First-principles data

Crystal	Space group	System	Method	Remark	Result
polar orthorhombic HfO2	Pca21	N_O–F_O center, in its lowest form at each charge	HSE06	not checked against measurements	lowest principal elastic dipole moment at charge 0 (positive sign: defect expands the lattice) -1.6 eV; middle principal value of the elastic dipole tensor P_ij at q = 0 (positive = expands the crystal) 5.2 eV; largest principal value of the elastic dipole tensor in charge state 0 (positive for lattice expansion) 6.2 eV
wurtzite AlN	P63mc	interstitial Cr, in the lowest form on its migration path	r²SCAN	a rival form or path lies close; the supercell may bias an open shell's anisotropy; not checked against measurements	minimum eigenvalue of the elastic dipole tensor P(q = +3), electron chemical potential at the VBM (positive for a defect that expands the host) 6.2 eV; middle principal elastic dipole moment at charge +3, Fermi level at VBM (sign convention: positive expands the crystal) 7.4 eV; largest principal value of the elastic dipole tensor in charge state +3 with the Fermi level at the VBM (positive for lattice expansion) 26.7 eV
cubic Y2O3	-	Vac_Y–Al_Y center, in the lowest form on its migration path	GGA-PBEsol	a rival form or path lies close; not checked against measurements	minimum eigenvalue of the elastic dipole tensor P(q = -3), electron chemical potential at the VBM (positive for a defect that expands the host) -5.9 eV; middle principal elastic dipole moment at charge -3, Fermi level at VBM (sign convention: positive expands the crystal) 3.6 eV; largest principal value of the elastic dipole tensor in charge state -3 with the Fermi level at the VBM (positive for lattice expansion) 14.5 eV
4H-SiC	P63mc	B on C's site, in its lowest form at each charge	r²SCAN	not checked against measurements	minimum eigenvalue of the elastic dipole tensor P(q = +1), electron chemical potential at the VBM (positive for a defect that expands the host) 5.2 eV; middle principal elastic dipole moment at charge +1, Fermi level at VBM (sign convention: positive expands the crystal) 5.2 eV; largest principal value of the elastic dipole tensor in charge state +1 with the Fermi level at the VBM (positive for lattice expansion) 9.9 eV
ZB InP	-	P_i, in its lowest form at each charge	HSE06	-	lowest principal elastic dipole moment at charge 0 (positive sign: defect expands the lattice) 5.8 eV; middle principal value of the elastic dipole tensor P_ij at q = 0 (positive = expands the crystal) 8.0 eV; largest principal value of the elastic dipole tensor in charge state 0 (positive for lattice expansion) 16.2 eV
low quartz (SiO2)	-	Vac_O–C_Si center, in its lowest form at each charge	HSE06	the supercell may bias an open shell's anisotropy; depends on the cell's size; not checked against measurements	minimum eigenvalue of the elastic dipole tensor P(q = -1), electron chemical potential at the VBM (positive for a defect that expands the host) -17.0 eV; middle principal elastic dipole moment at charge -1, Fermi level at VBM (sign convention: positive expands the crystal) -12.9 eV; largest principal value of the elastic dipole tensor in charge state -1 with the Fermi level at the VBM (positive for lattice expansion) 6.4 eV
beta-Ga2O3	C2/m	interstitial Pd, in the lowest form on its migration path	r²SCAN	not checked against measurements	lowest principal elastic dipole moment at charge 0 (positive sign: defect expands the lattice) 14.0 eV; middle principal value of the elastic dipole tensor P_ij at q = 0 (positive = expands the crystal) 21.6 eV; largest principal value of the elastic dipole tensor in charge state 0 (positive for lattice expansion) 23.2 eV
Si-I	-	Ti_Si, in its lowest form at each charge	r²SCAN	-	minimum eigenvalue of the elastic dipole tensor P(q = -1), electron chemical potential at the VBM (positive for a defect that expands the host) 4.3 eV; middle principal elastic dipole moment at charge -1, Fermi level at VBM (sign convention: positive expands the crystal) 4.3 eV; largest principal value of the elastic dipole tensor in charge state -1 with the Fermi level at the VBM (positive for lattice expansion) 7.6 eV
m-ZrO2	-	Cr_Zr, in its lowest form at each charge	DD-r2SCAN	the supercell may bias an open shell's anisotropy; not checked against measurements	minimum eigenvalue of the elastic dipole tensor P(q = -1), electron chemical potential at the VBM (positive for a defect that expands the host) -11.0 eV; middle principal elastic dipole moment at charge -1, Fermi level at VBM (sign convention: positive expands the crystal) -2.9 eV; largest principal value of the elastic dipole tensor in charge state -1 with the Fermi level at the VBM (positive for lattice expansion) 1.2 eV
α-GaN	-	Vac_N, in its lowest form at each charge	HSE06	not checked against measurements	minimum eigenvalue of the elastic dipole tensor P(q = +3), electron chemical potential at the VBM (positive for a defect that expands the host) 9.2 eV; middle principal elastic dipole moment at charge +3, Fermi level at VBM (sign convention: positive expands the crystal) 18.7 eV; largest principal value of the elastic dipole tensor in charge state +3 with the Fermi level at the VBM (positive for lattice expansion) 18.7 eV
beta-Si3N4	P63/m	interstitial K, in the lowest form on its migration path	HSE06	not checked against measurements	minimum eigenvalue of the elastic dipole tensor P(q = +1), electron chemical potential at the VBM (positive for a defect that expands the host) -2.2 eV; middle principal elastic dipole moment at charge +1, Fermi level at VBM (sign convention: positive expands the crystal) 13.8 eV; largest principal value of the elastic dipole tensor in charge state +1 with the Fermi level at the VBM (positive for lattice expansion) 13.8 eV
ZnGaInO4	P2/m	N_i, with its cations ordered, in the lowest form on its migration path	r²SCAN	a rival form or path lies close; not checked against measurements	minimum eigenvalue of the elastic dipole tensor P(q = -1), electron chemical potential at the VBM (positive for a defect that expands the host) 3.2 eV; middle principal elastic dipole moment at charge -1, Fermi level at VBM (sign convention: positive expands the crystal) 12.5 eV; largest principal value of the elastic dipole tensor in charge state -1 with the Fermi level at the VBM (positive for lattice expansion) 21.4 eV
alpha-Al2O3	-	H_i–N_O center, in its lowest form at each charge	DD-r2SCAN	the pair may not be bound; not checked against measurements	minimum eigenvalue of the elastic dipole tensor P(q = -2), electron chemical potential at the VBM (positive for a defect that expands the host) -6.5 eV; middle principal elastic dipole moment at charge -2, Fermi level at VBM (sign convention: positive expands the crystal) 26.0 eV; largest principal value of the elastic dipole tensor in charge state -2 with the Fermi level at the VBM (positive for lattice expansion) 29.8 eV
B1 MgO	-	H_i–Li_Mg center, in its lowest form at each charge	DD-r2SCAN	not checked against measurements	lowest principal elastic dipole moment at charge 0 (positive sign: defect expands the lattice) -0.9 eV; middle principal value of the elastic dipole tensor P_ij at q = 0 (positive = expands the crystal) 1.5 eV; largest principal value of the elastic dipole tensor in charge state 0 (positive for lattice expansion) 5.8 eV
rutile GeO2	P42/mnm	H_i, in its lowest form at each charge	DD-r2SCAN	not checked against measurements	minimum eigenvalue of the elastic dipole tensor P(q = +1), electron chemical potential at the VBM (positive for a defect that expands the host) -1.5 eV; middle principal elastic dipole moment at charge +1, Fermi level at VBM (sign convention: positive expands the crystal) 4.3 eV; largest principal value of the elastic dipole tensor in charge state +1 with the Fermi level at the VBM (positive for lattice expansion) 11.6 eV
bixbyite In2O3	-	O_i–O_i center, in its lowest form at each charge	DD-r2SCAN	not checked against measurements	minimum eigenvalue of the elastic dipole tensor P(q = -2), electron chemical potential at the VBM (positive for a defect that expands the host) 17.4 eV; middle principal elastic dipole moment at charge -2, Fermi level at VBM (sign convention: positive expands the crystal) 20.9 eV; largest principal value of the elastic dipole tensor in charge state -2 with the Fermi level at the VBM (positive for lattice expansion) 22.2 eV
wurtzite ZnO	P63mc	Na_i, in the lowest form on its migration path	GGA-PBEsol	a rival form or path lies close; not checked against measurements	minimum eigenvalue of the elastic dipole tensor P(q = +1), electron chemical potential at the VBM (positive for a defect that expands the host) 7.6 eV; middle principal elastic dipole moment at charge +1, Fermi level at VBM (sign convention: positive expands the crystal) 11.3 eV; largest principal value of the elastic dipole tensor in charge state +1 with the Fermi level at the VBM (positive for lattice expansion) 11.3 eV